Computed values

r²SCAN run on PdAuTeO6 (space group C2/c) finished: electron effective mass m* = 1.20 m₀